First-principles data

| Formula | Space group | Case | Method | Remark | Result |
|---|---|---|---|---|---|
| W3MoB8 | P3m1 | - | GGA-PBE | - | unit-cell edge length a 3.016 Å; c-axis lattice parameter 14.04 Å; ρ 11.02 g/cc; mean nearest-neighbour (NN) spacing 1.939 Å; minimum first-shell distance around W 2.216 Å; maximum first-shell bond length around tungsten 2.375 Å |
| Ga3PAs2 | P3m1 | P3m1 order with 33% unlike pairs | PET-MAD-S 1.6+D3(BJ) (machine-learned potential) | - | cell volume per atom 21.6 A^3/atom |
| Nb4TaN5 | R-3m | - | GGA-PBEsol | - | mean density of states in a window of roughly ±0.2 eV centred on EF 0.475 states/eV per atom |
| Ir3RuO8 | R-3 | - | AM05 | doubtful | mean density of states in a window of roughly ±0.4 eV centred on EF 0.581 states/eV per atom |
| W2IrNi | Pmm2 | on the lattice of W2IrPt | GGA-PBE | - | mean density of states in a window of roughly ±0.2 eV centred on EF 0.750 states/eV per atom; mean Fermi speed 3.886 10⁵ m/s |
| BaCaSb4 | Pm | - | GGA-PBEsol | - | E_f -0.70 eV atom⁻¹ |
| Ba2ScNbO6 | P4/mmm | +3% uniaxial strain along [110], other dimensions held | revTPSS | doubtful | direction-averaged hole mass mh (harmonic mean) 1.602 mₑ |
| Co2NiCu | Imm2 | - | vdW-DF-cx | doubtful: it includes the strain energy of another functional's geometry | E_f 0.10 eV atom⁻¹ |
| SnFeF4 | Cmmm | keeping the FeCoF4 lattice | GGA-PBE | - | maximum atom-resolved spin moment 3.180 μ_B |
| HfSn3S2Se6 | P3m1 | +1.6% biaxial strain in the (0001) plane | HSE06@PBE | - | calculated Eg^dir 1.585 eV |
| HfNbCN | P3m1 | - | LDA | - | mean density of states in a window of roughly ±0.2 eV centred on EF 0.178 states/eV per atom; mean Fermi speed 4.687 10⁵ m/s |
| Hf2PbBaO6 | P4/mmm | - | GGA-PBE | - | calculated Eg^dir 3.570 eV |